Calculated properties

4H-SiC (No. 186), substitutional Ni impurity at the C site (Ni(C)), polytype 4H, site C(k), defect charge +2, Ni off-site after relaxation, similar to interstitial + adjacent vacancy
functional: r²SCAN
distance from Ni to Si (the 2 nearest Si among the neighbors of Ni and of its starting site): 2.12 Å
stretching force constant between Ni and Si (the 2 nearest Si among the neighbors of Ni and of its starting site): 11.0 eV/Å²
distance from Ni to Si (the 3rd nearest Si among the neighbors of Ni and of its starting site): 2.13 Å
stretching force constant between Ni and Si (the 3rd nearest Si among the neighbors of Ni and of its starting site): 10.1 eV/Å²
distance from Ni to C (the 3 nearest C among the neighbors of Ni and of its starting site): 2.15 Å
stretching force constant between Ni and C (the 3 nearest C among the neighbors of Ni and of its starting site): 3.6 eV/Å²

zinc-blende GeSi, substitutional Ni impurity at the Ge site (Ni(Ge)), ordered host, defect in charge state 0
functional: r²SCAN
remark: rough, as its electronic state depends on the k-points
distance from Ni to Si (the 2 nearest Si): 2.22 Å
stretching force constant between Ni and Si (the 2 nearest Si): 7.9 eV/Å²
distance from Ni to Si (the 3rd to 4th nearest Si): 2.24 Å
stretching force constant between Ni and Si (the 3rd to 4th nearest Si): 6.2 eV/Å²